First-principles data

transition-state theory on r2SCAN+rVV10 gives (benzene)(1,3-cyclohexadiene)ruthenium adsorbed on a full inhibitor layer of butanethiol (bound by BuSH → C4H9S* + ½ H2; 6.1 per nm²) on pristine Cu(111) (1.48 nm² cell, gas at 10 Pa) (remark: not checked against measurements; with estimated vibrations) a log10 of the equilibrium fractional coverage by the intact molecule at 250 °C, ignoring reactions of -11.2.
rev-vdW-DF2//r2SCAN+rVV10 predicts that the reaction Mo(MeCp)(CO)2(NO) → Mo(MeCp)(CO)(NO)* + CO (Mo(MeCp)(CO)2(NO) = dicarbonyl(methylcyclopentadienyl)(nitrosyl)molybdenum) at a full inhibitor layer of acetic acid (bound by AcOH + OH* → C2H3O2* + H2O; 3.4 per nm²), less one molecule per cell, on a-SiO₂ (4.1 OH/nm²) (1.45 nm² cell) (remark: not checked against measurements; an unconfirmed saddle; one patch of a glass that a learned potential made; the slab has a lower form) has a transition-state energy relative to the separated reactants of 1.21 eV, an activation barrier from the adsorbed state of 1.84 eV and a change in transition-state energy due to the inhibitor (inhibited − uninhibited, most favorable site on each) of 0.31 eV.
HSE06-D3(BJ)//r2SCAN+rVV10 gives HfCl4 adsorbed on a full inhibitor layer of butyltrihydroxysilane (bound by Si(nBu)(OH)3 + OH* → SiC4H11O3* + H2O; 4.2 per nm²), less one molecule per cell, on amorphous HfO2 with 6.7 OH per nm² (1.19 nm² cell) (remark: not checked against measurements; one patch of a glass that a learned potential made; the reference layer relaxed to a lower form) an adsorption energy of the intact molecule, negative when bound of -1.69 eV.
transition-state theory on rev-vdW-DF2//r2SCAN+rVV10 gives the reaction Hf(NMe2)4 → Hf(NMe2)3* + NMe2* (Hf(NMe2)4 = tetrakis(dimethylamido)hafnium) at a full inhibitor layer of (3-aminopropyl)triethoxysilane (bound by APTES → SiC7H18NO2* + C2H5O*; 1.3 per nm²) on pristine W(110) (1.48 nm² cell, gas at 10 Pa) (remark: not checked against measurements; an unconfirmed saddle; its electronic state is in doubt; the reference layer relaxed to a lower form; with estimated vibrations) a common logarithm of the forward reaction rate coefficient (per second, from the adsorbed state) at 250 °C of -19.4.
r2SCAN+rVV10 gives the reaction AlH3(NMe3) → AlH2(NMe3)* + H* (AlH3(NMe3) = trihydrido(trimethylamine)aluminium) at a full inhibitor layer of butanethiol (bound by BuSH → C4H9S* + ½ H2; 5.7 per nm²), less one molecule per cell, on pristine Ru(0001) (1.57 nm² cell) (remark: not checked against measurements; from a constrained structure, not a true saddle; other bonds change too; the top may be a constrained point on the way into the layer) a transition-state energy relative to the separated reactants of 0.02 eV and a change in transition-state energy due to the inhibitor (inhibited − uninhibited, most favorable site on each) of 4.60 eV.
transition-state theory on optB88-vdW//r2SCAN+rVV10 gives the reaction Ru(tmm)(CO)3 → Ru(tmm)(CO)2* + CO (Ru(tmm)(CO)3 = tricarbonyl(trimethylenemethane)ruthenium) at a full inhibitor layer of 3-hexyne (bound by hexyne + H* → C6H11*; 3.1 per nm²) on H/O/TiN(111) with a full O layer on the next-layer N sites and an H:O ratio of 1:3, H sitting on O (1.62 nm² cell, gas at 10 Pa) (remark: not checked against measurements; from a constrained structure, not a true saddle; with estimated vibrations) a common logarithm of the forward reaction rate coefficient (per second, from the adsorbed state) at 250 °C of -42.3.
transition-state theory on r2SCAN+rVV10 predicts that the reaction InCp → In* + C5H5* (InCp = (cyclopentadienyl)indium) at a full inhibitor layer of (dimethylamino)trimethylsilane (bound by SiMe3(NMe2) → SiC5H14N* + ½ H2; 2.0 per nm²) on pristine Mo(110) (1.54 nm² cell, gas at 10 Pa) (remark: not checked against measurements; a higher saddle may lie on the way; from a constrained structure, not a true saddle; the inhibitors move aside, over an unknown barrier; the top may be a constrained point on the way into the layer; with estimated vibrations) has a common logarithm of the net per-site reaction rate in s⁻¹ at 150 °C, competition from other reactions ignored of -2.3, a common logarithm of the net per-site reaction rate in s⁻¹ at 250 °C, competition from other reactions ignored of -1.9 and a common logarithm of the net per-site reaction rate in s⁻¹ at 350 °C, competition from other reactions ignored of -1.6.
transition-state theory on rev-vdW-DF2//r2SCAN+rVV10 predicts that the reaction Ru(tmm)(CO)3 → C7H5O3Ru* + H* (by C-H scission, and then H2O leaves to the gas; Ru(tmm)(CO)3 = tricarbonyl(trimethylenemethane)ruthenium) at a full inhibitor layer of (dimethylamino)trimethylsilane (bound by SiMe3(NMe2) + H* → SiC3H9* + C2H7N; 2.8 per nm²) on wurtzite-type CoO(0001) surface with a bridging OH coverage of 5.7 nm⁻² (model of the native oxide of Co) (1.40 nm² cell, gas at 10 Pa) (remark: not checked against measurements; an unconfirmed saddle; this method nearly closes the oxide's gap; with estimated vibrations) has an Arrhenius activation energy of the reaction from the adsorbed state at 250 °C of 2.93 eV, a common logarithm of the forward reaction rate coefficient (per second, from the adsorbed state) at 250 °C of -15.3, a lg(k_rev/s⁻¹), T = 250 °C of 10.5 and a lg of the reactive collision probability at the surface at 250 °C of -34.8.
transition-state theory on HSE06-D3(BJ)//r2SCAN+rVV10 gives tetrakis(dimethylamido)hafnium adsorbed on a full inhibitor layer of 1,2-ethanedithiol (bound by ethanedithiol + NH2* → C2H5S2* + NH3; 3.4 per nm²), less one molecule per cell, on amorphous Si₃N₄, surface groups: 4.3 NH₂/nm² + 4.3 NH/nm² (1.16 nm² cell) (remark: not checked against measurements; one patch of a glass that a learned potential made; the reference layer relaxed to a lower form; the slab has a lower form; with estimated vibrations) an Arrhenius desorption activation energy of the intact molecule at 250 °C of 0.95 eV, a base-10 logarithm of the rate constant for desorption of the intact molecule in s⁻¹ at 150 °C of 9.0, a base-10 logarithm of the rate constant for desorption of the intact molecule in s⁻¹ at 250 °C of 11.2 and a base-10 logarithm of the rate constant for desorption of the intact molecule in s⁻¹ at 350 °C of 12.7.
rev-vdW-DF2//r2SCAN+rVV10 gives the reaction Ge-H* + Ru(dmbd)(CO)3 → Ge-Ru(CO)3(dmbd·H)* (Ru(dmbd)(CO)3 = tricarbonyl(2,3-dimethylbutadiene)ruthenium) on Si0.5Ge0.5(100)-(2×1), with one H on each dimer atom (1.22 nm² cell) (remark: not checked against measurements; one random arrangement of the alloy) a ΔE_rxn (separated reactants → adsorbed products) of -0.37 eV.
transition-state theory on optB88-vdW//r2SCAN+rVV10 predicts that the reaction C2H3O2* → CH3* + CO2 at a full inhibitor layer of acetic acid (bound by AcOH + OH* → C2H3O2* + H2O; 3.8 per nm²) on disordered RuO2 layer on Ru(0001), with 3.8 OH per nm² (a model of ruthenium's native oxide) (1.57 nm² cell) (remark: r2SCAN+rVV10 missed its lab check on layers' densities and losses; a higher saddle may lie on the way; a structure isn't fully relaxed; its electronic state is in doubt; one patch of a glass that a learned potential made) has an Arrhenius activation energy for the forward reaction (250 °C) of 1.88 eV, a log10(kf/s⁻¹) at 250 °C of -4.5 and a lg(k_rev/s⁻¹), T = 250 °C of 4.5.
optB88-vdW//r2SCAN+rVV10 predicts that the reaction O-H* + Mo(MeCp)(CO)2(NO) → O-Mo(CO)2(NO)* + MeCpH (Mo(MeCp)(CO)2(NO) = dicarbonyl(methylcyclopentadienyl)(nitrosyl)molybdenum) on a-Ta₂O₅ (4.7 OH/nm²) (1.27 nm² cell) (remark: not checked against measurements; one patch of a glass that a learned potential made; the slab has a lower form) has a reaction energy between isolated reactants and isolated products of -0.48 eV and an annealed-surface reaction energy, separated reactants to separated products of -0.75 eV.